r2SCAN gives Hf2Fe7 in C2/m (remark: doubtful: it includes the strain energy of another functional's geometry) an energy of formation of -0.1 eV/atom.
LAK predicts that Ba2SH2 in I4/mmm has a median energy of the optical transitions of 6.565 eV.
MACE-MPA-0 (machine-learned potential) predicts that V2Ru4ZnSi in P4/nmm ((100) in-plane biaxial strain of +4.5%) has an energy relative to the unstrained cell of 56.37 meV/atom and a mean in-plane stress, positive in tension of 13.17 GPa.
PBEsol gives Ga6AlAsSb6 in R3m ((0001) in-plane biaxial strain of +2%) a density of states within about 0.4 eV of the Fermi level of 0.070 states/eV per atom, an energy relative to the unstrained cell of 7.583 meV/atom and a mean in-plane stress, positive in tension of 2.194 GPa.
HSE06 predicts that Mg3ZnO4 in Cmmm has a volume of 9 Å³/atom.
SCAN predicts that C8H6S2 in P21/c has a calculated band gap of 2.8 eV.
r²SCAN+D3(BJ) gives Hf5Se9Te in P3m1 (+1% biaxial strain in the (0001) plane) a density of states within about 0.4 eV of the Fermi level of 0.148 states/eV per atom, an energy relative to the unstrained cell of 2.150 meV/atom and a mean in-plane stress, positive in tension of 1.373 GPa.
LDA gives CrAl3 in I4/mmm an energy of formation of -0.1 eV/atom. As measured, CrAl3 (phase not stated) has a formation enthalpy of -12 kcal/mol (298 K).